compound & case & functional & remark & NQCC C_Q for Ga-71 [MHz] & quadrupolar asymmetry \\
\hline
low-density a-InGaZnO$_{4}$ (ρ = 5.24 g/cm³) & Ga atom (bonded to 4 O at 1.83 to 1.93 Å), quenched, defect-free, sample ID 8 & r2SCAN meta-GGA & such values missed their lab check; a learned potential made the glass & -11.2 & 0.73 \\